Simulation summary

Within hybrid DFT (HSE06), Sc3Hf2TaPt6 [Cmmm] is found to have a calculated electronic band gap of 0.00 eV.